Calculated properties

When Li7 O6 Ta1 (space group #146) (under biaxial strain of -2.25% in the (11-20) plane) is calculated with PBEsol, the min. optical phonon freq. at Γ (imag. as negative) is 175.3 cm-1, the orientationally averaged electronic relative permittivity ε_r,∞ is 3.490 and the long-wavelength refractive index n_∞ averaged over polarisation directions is 1.868.